Calculated properties

When rhombohedral Ba(BF₄)₂ (R3̄m) is calculated with r2SCAN meta-GGA, the formation energy relative to the convex hull is 14 meV/atom, the atomisation energy per atom is 5.44 eV/atom and the theoretical density is 3.69 g cm⁻³.